We ran r2SCAN on scandium at the Σ13 (431)[-111] symmetric tilt boundary of body-centered cubic Mo (one solute atom per 1.01 nm²) (remark: not checked against measurements) and found that its FS segregation energy with the solute in its most stable site on either fracture surface, substitutional site in bulk Mo as zero (negative = bound) is -1.27 eV.
When the etch step NF3(g) → F (on 1 W) + NF2 (on 1 O) (NF3 breaking its N-F bond) on pristine monoclinic WO3(001) (1.08 nm² cell) is calculated with rev-vdW-DF2//r2SCAN+rVV10 (remark: not checked against measurements), the activation energy Ea, referenced to the adsorbed state is 0.62 eV, the energy of the transition state relative to the isolated reactants is 0.31 eV, the transition-state energy relative to the final state, ETS − EFS is 0.85 eV and the Ea,overall (largest rise from any state to a later one) is 0.62 eV.